DFT results

Al2Ga2Mn3, thin (100)-oriented layer, about 8 Å thick (on the ordered crystal's own axes), with Sn for the outermost Al; HSE; magnetization M: 1.41 μB/atom
Zr3Hf4C2N5 in I4mm, tetragonal; WC (remark: doubtful: it includes the strain energy of another functional's geometry); ΔH_f: -1.90 eV/atom
In4La3Mg2 in C2/m, monoclinic, Va(La) (q = 0) (site 2 of 2), 36-atom cell; HSE; N(E) within ~0.4 eV of E_F: 0.529 states/eV per atom
IrB in Pnma, orthorhombic, (100)-oriented surface, 11.5 Å film; SCAN+rVV10; work function φ: 4.81 eV
Pd2Ni2GeSi in P4mm, Fe substituting for Ni, 1 in 8; r²SCAN; N(E) within ~0.4 eV of E_F: 0.308 states/eV per atom
Rh2ZnIn5 in P42/m; r²SCAN; average volume per atom: 21.5 Å³ per atom
CuCs2BrCl6 in I4/mmm, tetragonal, (100)-oriented surface, 11.2 Å film; GGA-PBEsol; electron affinity (EA): 6.03 eV
Zn3Be2SSe4 in Cm, monoclinic; GGA-PBEsol; ΔH_f: -0.74 eV/atom
Ga3Al3IrCa in P4mm, tetragonal; SevenNet-0 (machine-learned potential); polycrystalline transverse sound velocity: 1.699 km s⁻¹; θ_D from the mean sound velocity: 214.0 K
In3Ag5 in Cmmm, orthorhombic, Cd(In) (next to 8 Ag and 4 In), 1 in 12; HSE; N(E) within ~0.4 eV of E_F: 0.255 states/eV per atom
Rh5Si3 in Pbam, orthorhombic; WC; N(E) within ~0.4 eV of E_F: 0.474 states/eV per atom
Nb2CoIrPb2 in P-4m2; LDA; G_H: 61.48 GPa; Hill-averaged Young's modulus: 164.9 GPa; alloy formation enthalpy from the F-43m parent compounds NbIrPb and NbCoPb: 16.48 meV per atom; Poisson's ratio (Hill): 0.341; isotropic aggregate V_P: 4.525 km s⁻¹; polycrystalline transverse sound velocity: 2.223 km s⁻¹
Bi3SeS3 in P21/m, monoclinic, (010)-oriented surface, 7.7 Å film; GGA-PBEsol; electron affinity (EA): 4.10 eV
PbZn2CdSSe3 in Pmm2; r²SCAN; average volume per atom: 27.0 Å³ per atom
LaRhNiP2 in Cmme, Al substituting for Ni, 1 in 6; TM (remark: doubtful: it includes the strain energy of another functional's geometry); ΔE_sub: 1.67 eV
Mo6WTa2, thin (100)-oriented layer, about 12 Å thick (on the ordered crystal's own axes); rev-vdW-DF2; work function φ: 3.78 eV
ZrLa2CaO6 in R-3, rhombohedral, (11-20)-oriented surface, 6.0 Å film; HISS+SOC; calculated band gap: 5.17 eV
RhIr2 in P4/mmm, tetragonal, (110)-oriented surface, 7.6 Å film; rev-vdW-DF2 (remark: doubtful: it includes the strain energy of another functional's geometry); surface energy per unit area: 3.28 J m-2
ordered Hf1.5Zr0.5Rh in P4/mmm, tetragonal, Va(Hf) (q = 0) (13-fold site), 24-atom cell, from the pure elements; r2SCAN+SOC (remark: doubtful: it includes the strain energy of another functional's geometry); E_f: 2.55 eV
Sn5Ge3Si4 in Pm, monoclinic, In(Sn) (site 5 of 5), 1 in 10; r²SCAN; ΔE_sub: 0.04 eV
CaHOAt in C2/m, monoclinic, (010)-oriented surface, 6.2 Å film; HSE; slab thickness between the outermost nuclei: 5.311 angstrom; shortest interatomic distance: 0.959 angstrom
τ4-Al3FeSi2 in Pbcn, orthorhombic, Ge(Si), 1 in 8; TASK; N(E) within ~0.4 eV of E_F: 0.233 states/eV per atom
Pb2CaTe3 in Immm, orthorhombic, (010)-oriented surface, 16.0 Å film; r²SCAN; surface energy per unit area: 0.26 J m-2
AlCuCoIr in F-43m, cubic, (110)-oriented surface, 6.2 Å film; optPBE-vdW; work function φ: 5.05 eV